Calculations on Ta₇Cr [Cmmm] with GGA-PBEsol yield a θ_D from elastic constants of 252.3 K.